DFT results

HSE12s predicts that Rh3Ni3Cu (Cm) (on the lattice of Co3Ni3Cu) has a calculated band-gap energy of 0.0 eV.
HSE06 predicts that Ir2Rh4Al3Ga3 (Pmmm) (+2.4% uniaxial strain along [100], other dimensions held) has a calculated band-gap energy of 0.0 eV.